First-principles data

With MS2, we obtain for ordered NbSe₁.₅Te₀.₅ (space group No. 187) (remark: doubtful: it includes the strain energy of another functional's geometry) a formation energy of -0.8 eV per atom.

Calculations on ordered Ge₀.₈Sn₀.₂Te (space group No. 71) with r2SCAN+SOC (remark: doubtful: it includes the strain energy of another functional's geometry) yield a formation energy of 0.0 eV per atom.